h-BN in P63/mmc, Be on B's site next to a vacancy of N, at the measured lattice, charge +1, spin 1/2, about Cs symmetry
functional: PBEsol on HSE06 geometries
remark: this charge is never the stable one
spin population summed over all B atoms: 0.78 electrons
spin population summed over all Be atoms: 0.06 electrons
spin population summed over all N atoms: 0.16 electrons